Calculated properties

The adsorbed product of the step O-SiH2(NHtBu)* + OH → O-SiH(NHtBu)(OH)* + H (earlier: SiH2(NHtBu)2 binds at O-H and loses NHtBu as tBuNH2) on α-cristobalite SiO2(101) with 4.9 single silanols per nm² (coverage 0.61 per nm²) was studied in r²SCAN on r²SCAN+rVV10 geometries (remark: the product may have lower forms), where its change in the vacuum energy level from the adsorbate-free to the adsorbate-covered surface equals -0.35 eV.